HSE06 gives near-interfacial V_O defect with one N atom added, a-HfO<sub>2</sub> on a-InGa<sub>3</sub>Zn<sub>2</sub>O<sub>8</sub> (d<sub>int</sub> = 2.5 Å (in a-InGa<sub>3</sub>Zn<sub>2</sub>O<sub>8</sub>, from interface #1)) (remark: one site in one model; includes a wider rearrangement of the stack; its depth differs with its charge; this method missed its lab check) an E<sub>t</sub> − E<sub>v</sub> (+5/+4), a-InGa<sub>3</sub>Zn<sub>2</sub>O<sub>8</sub> of 1.00 eV.